DFT results

Q: What does r²SCAN+rVV10 with PBEsol's Born charges and ε∞ give for rutile TiO2 with 1 Mg for Ti and 2 Sb for Ti in 8 formula units (lowest arrangement found, stress-free, space group Imm2, the ideal rutile cell's axes a ≤ b, single domain at 0 K and fixed strain) (remark: this method missed its lab check; functionals disagree over twofold along one direction; the cell is polar, so this may be a frozen ferroelectric's response; undoped rutile TiO2 comes out much too soft)?
A: The mean static permittivity is 90.8, the static permittivity along a is 120, the static permittivity along b is 120 and the static permittivity along c is 31.8.

Q: What does DFT-LDA give for monoclinic (P21/c) ZrO2 with Mg on 3.12% of the cation sites and compensating vacancies on 1.56% of the O sites (clamped to the polar phase's (001) plane at 0% biaxial strain, in its own lowest orientation, one quasi-random Zr31MgO63 cell) (remark: not checked against measurements)?
A: The mean static permittivity (at fixed strain) is 18.9, the static permittivity normal to the film (at fixed strain, with its long axis along the film's normal and its twofold axis in the film's plane) is 15.9, the mean optical permittivity is 5.23, the lowest principal static permittivity (at fixed strain) is 15.8, the middle principal static permittivity (at fixed strain) is 20.2 and the highest principal static permittivity (at fixed strain) is 20.9.

Q: What does DFT-LDA give for polar orthorhombic (Pca21) Hf0.5Zr0.5O2 with Ti on 6.25% of the cation sites ((001) thin film under -1% biaxial strain, one quasirandom Hf15Zr15Ti2O64 supercell) (remark: not checked against measurements)?
A: The mean static permittivity (at fixed strain) is 23.5, the static permittivity normal to the film (at fixed strain) is 23.9, the mean optical permittivity is 5.48, the static permittivity along the long axis a (at fixed strain) is 20.8, the static permittivity along b (at fixed strain) is 25.8 and the static permittivity along the polar axis c (at fixed strain) is 23.9.

Task: estimate the DFT-LDA result for polar orthorhombic (Pca21) Hf0.5Zr0.5O2 with N on 1.56% of the anion sites and F on 1.56% of the anion sites (zero pressure, one Hf16Zr16O62NF SQS).
Answer: mean static permittivity (at fixed strain) 22.5, static permittivity along the long axis a (at fixed strain) 20.0, static permittivity along b (at fixed strain) 24.5 and static permittivity along the polar axis c (at fixed strain) 23.1